Crystal, Space group, Method, Density of electronic states g(E) within roughly 0.2 eV on either side of the Fermi level [states/eV per atom]
La2SiO2, "I4/mmm, tetragonal", v2-sregTM, 0.768